Computed values

Formula; System; Functional; Remark; Initial-state O 1s binding-energy shift (relative to its element's mean in the defect-free film) [eV]; Initial-state O 1s binding-energy shift (relative to the same atom without the defect) [eV]
a-InGaZnO4 (low density, 4.75 g/cc); "O atom (bonded to 2 In and 2 Zn; 3.71 Å from the defect) at interstitial H (charge -1; as H on metal; nearest metals Ga at 1.6 Å, Zn at 2.1 Å, Ga at 3.2 Å, Zn at 3.4 Å and In at 3.7 Å)"; r2SCAN meta-GGA; "not checked against measurements; a learned potential made the glass; usually not the lowest form at this charge; without the cell's charged background, about 0.2 eV higher per unit of positive charge; with the core hole its sign may differ"; -0.17; -0.10